Calculated properties

VO2F (Cc) by r²SCAN+U -> static dielectric constant 31.3
r-BS by r²SCAN+rVV10 with the gap of HSE06, with independent particles -> film's extinction coefficient k at 633 nm 0.00, film's refractive index n at 633 nm 2.47
AlSi2S (P-3m1), (0001) surface by r²SCAN+D4 -> ionization energy 4.69 eV
lanthanum samarium tantalum oxide (LaSmTa₂O₈) (#4) by r2SCAN -> formation energy -3.52 eV/atom
Hf₂LuCs₃Ge₃TeO₁₆ (#8) by r²SCANh (remark: without LO-TO splitting) -> highest zone-center phonon frequency 878 cm-1
KB18N18(N3) (Pm) by r²SCAN+rVV10 -> bulk modulus 115 GPa
Hf2Te3 (R-3), (0001) surface by r²SCAN+rVV10 -> surface energy 0.78 J/m2
SnCdBa₈Sb₆O₂₄ (#119) by r²SCAN+rVV10 -> density 6.90 g/cm³, energy above competing phases 3 meV/atom, cohesive energy 5.02 eV/atom
nickel phosphide (NiP) (#194) by G0W0 from r²SCAN -> lifetime of electrons at 2 eV by G0W0 6.6 fs, inelastic mean free path of electrons at 2 eV by G0W0 5.0 nm, inelastic mean free path of electrons at 5 eV by G0W0 2.6 nm, lifetime of holes at 2 eV by G0W0 8.2 fs, inelastic mean free path of holes at 2 eV by G0W0 1.7 nm
intermetallic LuMgZn₂ (#225) by r2SCAN -> net magnetic moment 0.00 μB/atom
Ta5MnFe6Sb6 (P-4m2) by r2SCAN (remark: the magnetic order is undecided) -> largest atomic moment 3.74 μB, magnetisation 0.08 T, size of the spin polarisation at Fermi level 100 %, lead of parallel spins over the best other order 0.0 meV per magnetic atom
BaCe2O2Te2 (I4/mmm) by r2SCAN -> calculated band gap 0.20 eV